Calculated properties

According to DFT-PBEsol, hexagonal UAs (uranium arsenide) (P63/mmc, No. 194) (relaxed from the NiAs structure type) has a formation energy of -0.39 eV/atom. Experiment gives UAs (Fm-3m) a formation enthalpy of -234.3 kJ/mol (298 K).
At the WC level, orthorhombic Cu4InGaAl2S8 (Amm2, No. 38) shows a calculated smallest valence-to-conduction band gap at the same k-point of 0.864 eV.